We ran r2SCAN on HSE06 geometries on the bismuth–vacancy pair in c-Si (charge -1, spin 1, about C3v symmetry, nucleus: Si with 4 Si at 2.36 to 2.37 Å, 2.36 Å from the atom with the most spin, mean of 6 alike) (remark: the isotropic part lacks core polarization) and found that its isotropic ²⁹Si hyperfine coupling a is -6.11 MHz and its axial ²⁹Si hyperfine coupling b (A∥ = a + 2b) is -1.91 MHz.
When vanadium (V, which isn't a vacancy) on Si's site next to a vacancy of C in 4H-SiC in P63mc (4H polytype, charge 0, spin 1/2, on the hexagonal site of C and the hexagonal site of Si, about Cs symmetry, nucleus: Si with 3 C at 1.86 to 1.90 Å, 2.79 Å from the atom with the most spin, mean of 2 alike) is calculated with HSE06 (remark: the isotropic part lacks core polarization), the isotropic ²⁹Si hyperfine coupling a is 33.9 MHz and the axial ²⁹Si hyperfine coupling b (A∥ = a + 2b) is -1.74 MHz.